Simulation summary

optB86b-vdW on r²SCAN geometries run on ZrB2 [#191], W solute, rich limits from the elemental reference phases or the onset of spontaneous vacancy formation, neglecting secondary compound phases (remark: the same calculation in r2SCAN missed its lab check; may not be converged with the cell's size; this route is in doubt) finished: Zr-rich equilibrium activation enthalpy of diffusion via V_Zr, with its most stable site as the zero of energy = 11.46 eV, Q (V_Zr mechanism, equilibrium, B-rich, from the most stable site) = 8.30 eV
r2SCAN run on ZrN [#225], Ag solute, rich limits from the elemental reference phases or the onset of spontaneous vacancy formation, neglecting secondary compound phases (remark: this method missed its lab check) finished: Zr-rich equilibrium activation enthalpy of diffusion via V_Zr, with its most stable site as the zero of energy = 5.57 eV, Q (V_N mechanism, equilibrium, Zr-rich, from the most stable site) = 3.67 eV, Q (V_Zr mechanism, equilibrium, N-rich, from the most stable site) = 3.35 eV, N-rich equilibrium activation enthalpy of diffusion via V_N, with its most stable site as the zero of energy = 10.32 eV